DFT-r2SCAN run on CaNiGe(1 0 0) slab (P4/nmm), 10.3 Å thick layer finished: WF = 3.26 eV
HISS+SOC run on TaNi(0 0 1) slab (P4/nmm), 17.3 Å thick layer (remark: doubtful: it includes the strain energy of another functional's geometry) finished: γ_surf = 3.91 J/m²
HSE06+D3(BJ) run on In2Ga2SeTe3 (P3m1) finished: calculated widest band gap in the vicinity of the Fermi level = 0.615 eV, calculated energy gap between occupied and unoccupied states = 0.615 eV
DFT-HSE06 run on AgBi2F8 (C2/m), neutral Bi vacancy, 33-atom cell (remark: doubtful: the average over energy may be far from the value at the Fermi level itself, and can even change the other way) finished: density of states within about 0.4 eV of the Fermi energy = 0.073 states/eV per atom